Computed values

At the rev-vdW-DF2 level, the reaction HfH(cyclo[CCHCHCHCH])Cl* → Hf(cyclo[CCHCHCHCH])Cl* + H* on Hf/N-terminated HfN(100) shows a d(Hf–H) at the transition state for the bond being cleaved of 3.35 angstrom, an absolute value of the transition-state imaginary frequency, frozen slab of 371 cm⁻¹, a Q_ads^TS (Bader, net) of -1.00 e and a ΔZPE‡ (forward) of -0.07 eV.